Computed values

[r²SCAN+rVV10] CdAl2SiP4 [Pmn21], (100) surface: surface energy = 0.98 J/m2
[DFT (r2SCAN)] (0001) RbNbO2 surface [P6_3/mmc]: surface energy = 0.16 J/m2